ScBiO3 in P21/c, (001) face, 7.5 Å thick film by TM (remark: doubtful: it includes the strain energy of another functional's geometry) -> surface energy σ 0.62 J/m²
AgBi2Se3Cl in P21/m, (010) face, 6.1 Å thick film by r2SCAN meta-GGA (remark: doubtful: it includes the strain energy of another functional's geometry) -> surface energy σ 0.44 J/m²
La2Mo2C3 in C2/m, (010) face, 8.6 Å thick film by DFT (PBEsol) -> surface energy σ 1.76 J/m²
RuCo2Al in Fm-3m, (110) surface, 4.1 Å film by PBEsol+SOC -> surface energy σ 2.30 J/m²
Pd2SnSe3 in P-3m1, (0001) face, 10.0 Å thick film by r2SCAN+SOC (remark: doubtful: it includes the strain energy of another functional's geometry) -> surface energy σ 0.32 J/m²
Hf2ZrVN4 in R3m, (11-20) face, 7.9 Å thick film by r2SCAN+SOC (remark: doubtful: it includes the strain energy of another functional's geometry) -> surface energy σ 2.62 J/m²
Zr2TiAl3 in P63/mmc, (10-10) face, 14.0 Å thick film by HSE06 hybrid DFT (remark: doubtful: it includes the strain energy of another functional's geometry) -> surface energy σ 1.76 J/m²
La2NiRuO6 in P21/c, (010) face, 8.5 Å thick film by HISS (remark: doubtful: it includes the strain energy of another functional's geometry) -> surface energy σ 1.42 J/m²
MoNi2Si2 in P4/mbm, (100) surface, 6.7 Å film by HISS (remark: doubtful: it includes the strain energy of another functional's geometry) -> surface energy σ 2.73 J/m²
Sr2PtH6 in Cmce, (110) surface, 10.2 Å film by DFT (PBEsol) -> surface energy σ 0.68 J/m²
RuRhCoAl3 in P3m1, (11-20) surface, 8.3 Å film by r2SCAN+rVV10 (remark: doubtful: it includes the strain energy of another functional's geometry) -> surface energy σ 2.74 J/m²
Nb3MoRu2 in P4/mmm, (110) face, 9.0 Å thick film by r2SCAN meta-GGA -> surface energy σ 2.43 J/m²